When the (101) face of SrNi₂Ge₂ [I4/mmm, tetragonal] (15.3 Å thin film) is calculated with PET-OMat-S (machine-learned potential), the surface energy γ is 0.92 J/m2.
We ran DFT (r2SCAN) on Mn substituting for Zr in Zr3Ta2Ge3 [P63/mcm] (1 in 12) and found that its substitution energy E_sub is 1.50 eV.